Calculated properties

PET-MAD-S 1.6 (machine-learned potential) run on PtSrGe3 in I4mm, #107 finished: average volume per atom = 20.7 Å3/atom
PBEsol run on IrSrGe3 in I4mm, #107 finished: E_form = -0.58 eV atom⁻¹